First-principles data

1. initially unpassivated In$_{0.5}$Ga$_{0.5}$As(110) with chlorine adsorbed to an areal density of 12.3 atoms/nm², 1.46 nm² supercell: r2SCAN+rVV10 (remark: a rebuilt layer, which a real surface needn't reach; the alloy is an ordered stand-in) ⟨q$_{Bader}$⟩ before modification, lifted surface In bonded to 3 added Cl 0.74 e, mean Bader charge of lifted surface In bonded to 3 Cl from the added atoms, after modification 1.33 e
2. silanol-terminated SiO$_2$(101) in the α-cristobalite structure, α$_{OH}$ = 4.9 OH/nm² (single silanols only), reaction O-Ni(C5H5)* + NH3 → O-Ni(NH2)* + CpH (co-reactant's ligand exchange; following O-H* + NiCp2 → O-Ni(C5H5)* + CpH; the grafted Ni is bonded to one O of the surface), 1.63 nm² supercell: transition-state theory on ωB97M-V//r2SCAN+rVV10 (remark: r2SCAN+rVV10 missed its lab check on barriers; the products lie above the transition state) log10 k (s⁻¹) for barrier crossing from the adsorbed state, 400 °C -3.3
3. amorphous ternary oxide containing gallium and zinc in a mole ratio of 1 to 1, Ga atom (with a share of the trapped electrons; neighbours O at 1.90, 1.91 and 2.09 Å; nearest metal Zn at 2.52 Å; 1.62 Å from the defect) at an O vacancy (charge 0; the missing O was bonded to 2 Ga and 1 Zn; nearest metals Zn at 1.5 Å, Ga at 1.6 Å, Ga at 2.5 Å, Zn at 3.0 Å and Ga at 3.3 Å): LAK ΔSCF on r2SCAN geometries (remark: not checked against measurements; a learned potential made the glass) ΔE$_B$(Ga 2p) with respect to the pristine-film Ga average -0.26 eV
4. SiO2 on Si(110), Si atom (bonded to 1 H at 1.48 Å, 1 O at 1.77 Å and 2 Si at 2.29 to 2.30 Å; bonded to the added H; 1.0 Å into the Si from the interface) at interstitial H (charge +1; 0.1 Å into the amorphous SiO2 from the interface) in a stack: r2SCAN ΔSCF on HSE06 geometries (remark: atoms' shifts narrowly missed their lab check; one small model of the interface; the frozen core made Si's shifts 12% too large in test molecules) Si 2p CLS vs. the average BE inside defect-free Si 1.64 eV
5. the reaction TaI5* → TaI4* + I* on Al-terminated Al3Ta(110) precovered with 17.2 H per nm², 1.4 nm² cell: rev-vdW-DF2 (remark: the surface itself rearranges; the search may have missed a lower arrangement of the layer; may include a further rebuilding of the surface) r(Ta···I) of the scissile bond in the transition structure 3.23 Å, ν‡ (magnitude of the imaginary frequency, fixed slab) 6 cm^-1, total net Bader charge of the adsorbed species in the TS geometry -0.36 e, change in forward activation energy on including zero-point energy 0.00 eV
6. TaN in #187, V_N–P complex, P neighbouring 6 Ta and 8 N, vacancy creation included, P from PH$_3$ precursor giving off H$_2$, N removed to its elemental phase: PBEsol on rescaled r2SCAN geometries (remark: not checked against measurements) solution energy without ZPE correction 3.24 eV, solution energy E$_{sol}$ with r²SCAN ZPE 3.10 eV
7. aqueous Si-Si bond oxidation by H$_2$O$_2$ with added HF in the SiF$_3$-SiH$_3$ cluster used to model silicon, 3 extra explicit H2O, preassociated etchant at 1 mol/L, multistep oxidation: r2SCAN-D4/SMD//B3LYP-D4 (remark: this method missed its lab check; the change with temperature is unreliable) log10(k$_{Eyring}$/s⁻¹) per bond at 80 °C with 1 mol/L pre-associated etchant 7.4
8. reaction in which Br$_2$ in water oxidizes the gallium–nitrogen bond of the GaN model cluster GaCl$_2$(H$_2$O)-NH$_2$, stepwise oxidation mechanism, 3 additional explicit waters, etchant concentration 1 mol/L: PBE0-D3(BJ)/SMD//B3LYP-D4 (remark: this method missed its lab check; the change with temperature is unreliable; a lower path may exist; rough, as its top isn't a saddle; the metal has fewer neighbors than in many solids, so may react far more easily than its film; the metal may hold too few waters; ωB97M-V's barriers on metals are below measured ones) per-bond log10 TST rate (rate in s⁻¹) for 1 M etchant at T = 80 °C -1.4